DFT results

According to HSE06, ScIrGa<sub>2</sub> [P2<sub>1</sub>/m] has a N(E) within ~0.4 eV of E<sub>F</sub> of 0.441 states/eV per atom. According to r2SCAN+D3(BJ), La5Rh2Au [Fmmm] has a N(E) within ~0.4 eV of E<sub>F</sub> of 1.024 states/eV per atom. According to r2SCAN, Ti substituting for Hf (4-fold site) in Hf3NbCN2 [I4mm] (1 in 15) has a N(E) within ~0.4 eV of E<sub>F</sub> of 0.412 states/eV per atom. At the r2SCAN level, a Ni dopant on a Co site (NiCo) (site 2 of 2) in Co<sub>6</sub>HfZr<sub>2</sub>Si<sub>6</sub> [I4/mmm] (4.17% Ni) shows a N(E) within ~0.4 eV of E<sub>F</sub> of 0.503 states/eV per atom. At the PBEsol level, an Au dopant on a Ru site (AuRu) in MoRu<sub>2</sub>Ni [P4/mmm] (1 in 16) shows a N(E) within ~0.4 eV of E<sub>F</sub> of 0.843 states/eV per atom. At the r2SCAN+SOC level, Pd<sub>8</sub>GaTe<sub>2</sub> [P-1] shows a N(E) within ~0.4 eV of E<sub>F</sub> of 0.403 states/eV per atom. According to HSE06, Sr<sub>2</sub>Pd<sub>3</sub>InGe<sub>4</sub> [C222] has a N(E) within ~0.4 eV of E<sub>F</sub> of 0.350 states/eV per atom. At the SG4 level, SrAgCu<sub>2</sub>Sb<sub>2</sub> [P-3m1] shows a N(E) within ~0.4 eV of E<sub>F</sub> of 0.396 states/eV per atom. According to HSE06, a neutral interstitial C atom (C<sub>i</sub>) in MoNiB<sub>2</sub> [P2<sub>1</sub>/m] (32-atom cell) has a N(E) within ~0.4 eV of E<sub>F</sub> of 0.224 states/eV per atom. At the HSE06 level, a N dopant on a C site (NC) (site 2 of 5) in TiSi<sub>3</sub>TaC<sub>5</sub> [P3m1] (1 in 20) shows a N(E) within ~0.4 eV of E<sub>F</sub> of 0.130 states/eV per atom. At the vdW-DF-C09 level, a Rh dopant on an Ir site (RhIr) in Ir<sub>2</sub>CuZn<sub>5</sub> [I4/mmm] (1 in 8) shows a N(E) within ~0.4 eV of E<sub>F</sub> of 0.339 states/eV per atom. At the PBEsol level, a Ga dopant on a Mo site (GaMo) in majindeite (Mg<sub>2</sub>Mo<sub>3</sub>O<sub>8</sub>) (1 in 6) (remark: doubtful: a label or description may not fit the structure that was computed) shows a N(E) within ~0.4 eV of E<sub>F</sub> of 0.136 states/eV per atom.